Calculated properties

| Crystal | Symmetry | Theory | Remark | Result |
|---|---|---|---|---|
| NiAs-type PtBi | P63/mmc | PBE | - | magnetic moment 0.00 μB/atom |
| OsLa2SiAs | C2/m, #12 | r2SCAN | the magnetic order is undecided | largest atomic moment 0.06 μB; magnetisation 0.02 T; size of the spin polarisation at Fermi level 20 %; lead of parallel spins over the best other order 1 meV per magnetic atom |